Crystal	Case	Functional	Remark	Quadrupole coupling C_Q of ¹⁷O [MHz]
InGaZnO4 (amorphous, low density, 5.53 g/cm³)	O atom (bonded to 1 In and 3 Zn; 2.77 Å from the defect) at an O vacancy (charge 0; the missing O was bonded to 2 Ga and 3 Zn; nearest metals Zn at 1.7 Å, Ga at 1.7 Å, Ga at 2.3 Å, Zn at 2.4 Å and Zn at 2.5 Å)	HSE06 on r2SCAN geometries	such values missed their lab check; a learned potential made the glass	1.96